Simulation summary

| formula | space group | method | average volume per atom [Å³ per atom] |
|---|---|---|---|
| CaGe₂S₂ | R3̄m, rhombohedral | r2SCAN+rVV10 | 24.0 |